Calculated properties

| Crystal | Space group | System | Theory | Result |
|---|---|---|---|---|
| Ti2Rh | I4/mmm | (001) surface, 9.7 Å film | r2SCAN+D3(BJ)-ATM | mean density of states in a window of roughly ±0.2 eV centred on EF 1.397 states/eV per atom |
| Au(10-11) surface | - | 12.1 Å film | r2SCAN meta-GGA | mean density of states in a window of roughly ±0.2 eV centred on EF 0.289 states/eV per atom |
| monoclinic Ni2TiHf(0 1 0) surface | P21/m | 9.9 Å film | MS1 | mean density of states in a window of roughly ±0.2 eV centred on EF 0.844 states/eV per atom |
| CuPd2Fe | - | film, in (100) orientation,, about 8 Å thick ({110} on the underlying tetragonal axes) | DFT (PBEsol) | mean density of states in a window of roughly ±0.2 eV centred on EF 0.820 states/eV per atom; spin polarization near EF -62.00 %; largest atomic spin magnetic moment 3.306 Bohr magnetons |